DFT results

[HSE06] FrRbK₂OBr₂ in I4mm, No. 107, on the lattice of FrRbK2OI2: computed energy band gap = 2.14 eV
[r2SCAN] Sr₄GeSI₂ in P2/m, No. 10: density = 4.130 g/cc, average nearest-neighbor distance = 3.160 Å, unit-cell edge length a = 7.847 Å, unit-cell parameter b = 4.603 Å, unit-cell parameter c = 8.331 Å, interaxial angle β in the conventional cell = 108.7 degrees